First-principles data

r2SCAN+rVV10 run on Ga5P3Te3 (space group Pmm2) finished: bulk modulus K = 59 GPa
DFT-r2SCAN run on Ir6Zn5Ge (space group Cmmm) finished: reflectivity (450 nm) = 46 %, reflectivity (550 nm) = 43 %, reflectivity (633 nm) = 40 %, reflectivity (650 nm) = 40 %